DFT results

* Ti₂Mo₂SeTe₇ in P3m1, Bi replacing Te (site 2 of 7), 1 in 21: rVV10 substitution energy 1.2 eV
* Hf₅ZrC₃N₃ in P3m1, Ti replacing Hf (site 3 of 5), 1 in 15: r²SCAN+SOC (remark: doubtful: it includes the strain energy of another functional's geometry) substitution energy 0.4 eV
* Hf₂Zr₂WC₅ in R3m, Nb replacing Hf (site 2 of 2), 1 in 6: HSE (remark: doubtful: the cells may differ in a second way, such as a distortion that only some of them made, so their differences needn't come from the stated change) substitution energy 0.3 eV
* Ti2InN in R-3m, Al substituting for In, 1 in 7: PET-OMat-S (machine-learned potential) substitution energy -0.2 eV
* Sc2TiSnN in P4/mmm, In substituting for Sc, 1 in 12: HSE substitution energy 3.5 eV
* VNb₂TaC₄ in P4/mmm, W replacing Nb, 1 in 8: PET-OMat-S (machine-learned potential) substitution energy 1.2 eV
* tungsten mononitride (WN) in P6₃mc, Bi replacing W (site 2 of 2), 1 in 16: PET-OMAD-S (machine-learned potential) substitution energy 5.7 eV
* Y₃SeS₂ in P3̄m1, La replacing Y (next to 6 S), 1 in 12: HSE substitution energy -0.3 eV
* YSc₂In₃N₆ in Pmm2, Ge replacing In (site 1 of 3), 1 in 6: r²SCAN+SOC substitution energy 1.7 eV
* Ba₂ZnNAs in P2₁/m, Al replacing Zn, 1 in 8: SevenNet-0 (machine-learned potential) substitution energy -0.8 eV
* WC-type molybdenum monocarbide, Ge replacing Mo, 1 in 18: r²SCAN substitution energy 5.2 eV
* Hf₃Cu₂Al₇ in C2/m, Pd replacing Cu, 1 in 6: HSE substitution energy -2.0 eV